Calculations on GeSi7 (#51) with the study of doping limits (r2SCAN, against HSE06's band edges) yield a depth of the n-type pinning level below the bottom of the conduction band of -1.08 eV. Calculations on Rb3BiO3 (#198) with the study of doping limits (r2SCAN+rVV10, against HSE06's band edges) yield a depth of the n-type pinning level below the bottom of the conduction band of 0.58 eV. With the study of doping limits (r2SCAN, against HSE06's band edges), we obtain for SrSi7P10 (#1) a depth of the n-type pinning level below the bottom of the conduction band of -0.50 eV and a p-type Fermi level limit above E_v of 0.34 eV. Calculations on Hg2CdSe3 (#9) with the study of doping limits (r2SCAN+rVV10, against HSE06's band edges) yield a depth of the n-type pinning level below the bottom of the conduction band of -0.85 eV and a p-type Fermi level limit above E_v of -0.04 eV. With the study of doping limits (r2SCAN, against HSE06's band edges), we obtain for MgGa3SnP5 (#1) a depth of the n-type pinning level below the bottom of the conduction band of 0.74 eV, a p-type Fermi level limit above E_v of 0.70 eV and a lower of the two doping limits, each measured into the gap from its band edge of 0.70 eV. With the study of doping limits (r2SCAN, against HSE06's band edges), we obtain for MgP2 (Pna21) a depth of the n-type pinning level below the bottom of the conduction band of -0.28 eV, a p-type Fermi level limit above E_v of -0.07 eV and a lower of the two doping limits, each measured into the gap from its band edge of -0.28 eV. With the study of doping limits (r2SCAN, against HSE06's band edges), we obtain for alpha-B6O a depth of the n-type pinning level below the bottom of the conduction band of -1.13 eV, a p-type Fermi level limit above E_v of -1.18 eV and a lower of the two doping limits, each measured into the gap from its band edge of -1.18 eV. Calculations on trigonal Bi2Ge2Te5 with the study of doping limits (r2SCAN+rVV10, against HSE06's band edges) yield a depth of the n-type pinning level below the bottom of the conduction band of 0.70 eV, a p-type Fermi level limit above E_v of 0.30 eV and a larger of the n-type and p-type doping limits of 0.70 eV. With the study of doping limits (r2SCAN+rVV10, against HSE06's band edges), we obtain for SrLaInS4 (Pmc21) a depth of the n-type pinning level below the bottom of the conduction band of 0.70 eV, a p-type Fermi level limit above E_v of 1.27 eV and a lower of the two doping limits, each measured into the gap from its band edge of 0.70 eV. Calculations on Si2HCl (#156) with the study of doping limits (r2SCAN+rVV10, against HSE06's band edges) yield a depth of the n-type pinning level below the bottom of the conduction band of 0.13 eV. With the study of doping limits (r2SCAN, against HSE06's band edges), we obtain for BaSrV4N8 (#162) a depth of the n-type pinning level below the bottom of the conduction band of -0.55 eV, a p-type Fermi level limit above E_v of 0.79 eV and a lower of the two doping limits, each measured into the gap from its band edge of -0.55 eV. Calculations on Tb3InSe6 (#58) with the study of doping limits (r2SCAN, against HSE06's band edges) yield a depth of the n-type pinning level below the bottom of the conduction band of 0.06 eV. With the study of doping limits (r2SCAN, against HSE06's band edges), we obtain for AgAu6Sc7O14 (P-1) a depth of the n-type pinning level below the bottom of the conduction band of 1.94 eV and a p-type Fermi level limit above E_v of -1.36 eV. With the study of doping limits (r2SCAN, against HSE06's band edges), we obtain for Zn3Al6SiP4Se8 (#82) a depth of the n-type pinning level below the bottom of the conduction band of 0.71 eV, a p-type Fermi level limit above E_v of 1.10 eV and a lower of the two doping limits, each measured into the gap from its band edge of 0.71 eV. Calculations on alpha-Si3N4 (P31c) with the study of doping limits (r2SCAN, against HSE06's band edges) yield a depth of the n-type pinning level below the bottom of the conduction band of 0.68 eV and a p-type Fermi level limit above E_v of -0.29 eV. With the study of doping limits (r2SCAN, against HSE06's band edges), we obtain for TmSbO4 (P-1) a depth of the n-type pinning level below the bottom of the conduction band of 0.10 eV and a p-type Fermi level limit above E_v of 1.70 eV. With the study of doping limits (r2SCAN, against HSE06's band edges), we obtain for As2O5 (#14) a depth of the n-type pinning level below the bottom of the conduction band of -0.67 eV. With the study of doping limits (r2SCAN+rVV10, against HSE06's band edges), we obtain for Cd2Sn2Sb3P (#5) a depth of the n-type pinning level below the bottom of the conduction band of -0.36 eV and a p-type Fermi level limit above E_v of -0.13 eV. With the study of doping limits (r2SCAN+rVV10, against HSE06's band edges), we obtain for MoAsTe2 (#164) a depth of the n-type pinning level below the bottom of the conduction band of 0.23 eV. With the study of doping limits (r2SCAN, against HSE06's band edges), we obtain for CsIr(SO4)2 (#148) a depth of the n-type pinning level below the bottom of the conduction band of 2.78 eV and a p-type Fermi level limit above E_v of -1.77 eV. Calculations on Sn2GeO6 (#113) with the study of doping limits (r2SCAN, against HSE06's band edges) yield a depth of the n-type pinning level below the bottom of the conduction band of -1.98 eV and a p-type Fermi level limit above E_v of 1.24 eV. With the study of doping limits (r2SCAN, against HSE06's band edges), we obtain for Na2SnO3 (#15) a depth of the n-type pinning level below the bottom of the conduction band of -0.53 eV. With the study of doping limits (r2SCAN, against HSE06's band edges), we obtain for Ba2TiO4 (#14) a depth of the n-type pinning level below the bottom of the conduction band of 0.33 eV and a p-type Fermi level limit above E_v of 1.13 eV. With the study of doping limits (r2SCAN, against HSE06's band edges), we obtain for LaAs2P3 (#11) a depth of the n-type pinning level below the bottom of the conduction band of -0.44 eV and a p-type Fermi level limit above E_v of -1.14 eV. Calculations on Bi2Si3O9 (#176) with the study of doping limits (r2SCAN, against HSE06's band edges) yield a depth of the n-type pinning level below the bottom of the conduction band of 0.99 eV and a p-type Fermi level limit above E_v of 0.77 eV. With the study of doping limits (r2SCAN+rVV10, against HSE06's band edges), we obtain for LiTlMg2Zn4S8 (#81) a depth of the n-type pinning level below the bottom of the conduction band of 0.87 eV, a p-type Fermi level limit above E_v of 1.05 eV and a lower of the two doping limits, each measured into the gap from its band edge of 0.87 eV. Calculations on La2O2Se (#164) with the study of doping limits (r2SCAN, against HSE06's band edges) yield a depth of the n-type pinning level below the bottom of the conduction band of -0.36 eV and a p-type Fermi level limit above E_v of -0.02 eV. Calculations on Cu2CdO4 (I41/amd) with the study of doping limits (r2SCAN, against HSE06's band edges) yield a depth of the n-type pinning level below the bottom of the conduction band of -0.21 eV and a p-type Fermi level limit above E_v of 0.55 eV. Calculations on m-GaTe with the study of doping limits (r2SCAN+rVV10, against HSE06's band edges) yield a depth of the n-type pinning level below the bottom of the conduction band of 0.08 eV and a p-type Fermi level limit above E_v of -0.69 eV. With the study of doping limits (r2SCAN, against HSE06's band edges), we obtain for Li2Mg3Ge2Se8 (#4) a depth of the n-type pinning level below the bottom of the conduction band of 0.59 eV, a p-type Fermi level limit above E_v of 1.12 eV and a lower of the two doping limits, each measured into the gap from its band edge of 0.59 eV. With the study of doping limits (r2SCAN, against HSE06's band edges), we obtain for Rb3InSb2 (#72) a depth of the n-type pinning level below the bottom of the conduction band of -0.24 eV. With the study of doping limits (r2SCAN+rVV10, against HSE06's band edges), we obtain for RuOsTe4 (#18) a depth of the n-type pinning level below the bottom of the conduction band of -0.07 eV and a p-type Fermi level limit above E_v of -0.68 eV.